Calculated properties

Q: What does r²SCAN give for Ni3Sb2Te2 (space group C2/m)?
A: The Ni–Te nearest-neighbor distance is 2.55 Å and the Ni–Sb nearest-neighbor distance is 2.60 Å.

Q: What does r²SCAN give for V6CoRu5 (space group Immm)?
A: The V–Co nearest-neighbor distance is 2.54 Å and the V–Ru nearest-neighbor distance is 2.56 Å.

Q: What does r²SCAN give for PdAl2 (space group I4/mmm)?
A: The nearest-neighbour spacing d(Al–Al) is 2.63 Å and the Pd–Al nearest-neighbor distance is 2.69 Å.

Q: What does r²SCAN give for Ag3AmSe3 (space group R-3)?
A: The Ag–Se nearest-neighbor distance is 2.65 Å and the Am–Se nearest-neighbor distance is 2.95 Å.

Task: estimate the r²SCAN result for Tl2UO2(PO4)2 (space group P-1).
Answer: P–O nearest-neighbor distance 1.52 Å, U–O nearest-neighbor distance 1.77 Å and Tl–O nearest-neighbor distance 2.21 Å

Q: What does r2SCAN+rVV10 give for EuSn2P2 (space group R-3m)?
A: The Sn–P nearest-neighbor distance is 2.70 Å and the Eu–P nearest-neighbor distance is 2.98 Å.

Q: What does r2SCAN+U give for Na2PbPuCl8 (space group P2/m)?
A: The Pu–Cl nearest-neighbor distance is 2.60 Å, the Na–Cl nearest-neighbor distance is 2.70 Å and the Pb–Cl nearest-neighbor distance is 2.77 Å.

Task: estimate the r2SCAN+U result for RbMo(SO4)2 (space group P-3).
Answer: S–O nearest-neighbor distance 1.45 Å, Mo–O nearest-neighbor distance 2.12 Å and Rb–O nearest-neighbor distance 3.01 Å

Q: What does r²SCAN give for TaNb2Au2 (space group I4/mmm)?
A: The Nb–Au nearest-neighbor distance is 2.84 Å and the Ta–Nb nearest-neighbor distance is 2.85 Å.

Q: What does r2SCAN+rVV10 give for PuIBrF (space group R3m)?
A: The Pu–F nearest-neighbor distance is 2.40 Å, the Pu–Br nearest-neighbor distance is 3.06 Å and the I–F nearest-neighbor distance is 3.26 Å.

Q: What does r2SCAN+rVV10 give for Pa2PBr2 (space group C2/m)?
A: The Pa–P nearest-neighbor distance is 2.72 Å and the Pa–Br nearest-neighbor distance is 3.00 Å.

Q: What does r²SCAN give for Ag2ScF6 (space group Pnnm)?
A: The Sc–F nearest-neighbor distance is 2.01 Å and the Ag–F nearest-neighbor distance is 2.20 Å.

Task: estimate the r²SCAN result for Mg6Rh2Pt (space group P-3m1).
Answer: Mg–Pt nearest-neighbor distance 2.55 Å and Mg–Rh nearest-neighbor distance 2.66 Å

Task: estimate the r2SCAN+U result for Na2AgMnCl6 (space group P1).
Answer: Mn–Cl nearest-neighbor distance 2.41 Å, Ag–Cl nearest-neighbor distance 2.57 Å and Na–Cl nearest-neighbor distance 2.75 Å

Q: What does r2SCAN+rVV10 give for Ca6Sn2NCl (space group Fm-3m)?
A: The Ca–N nearest-neighbor distance is 2.34 Å, the Ca–Cl nearest-neighbor distance is 2.70 Å and the Ca–Sn nearest-neighbor distance is 3.57 Å.

Q: What does r²SCAN give for NiPd5Te (space group P4/mmm)?
A: The Pd–Te nearest-neighbor distance is 2.68 Å, the Ni–Pd nearest-neighbor distance is 2.73 Å and the nearest-neighbour spacing d(Pd–Pd) is 2.73 Å.